| formula | symmetry | system | method | density of states within about 0.4 eV of the Fermi energy [states/eV per atom] |
|---|---|---|---|---|
| Y6Al2O | Fm-3m, no. 225 | Al-site Ge, 25% Ge doping | LDA | 0.922 |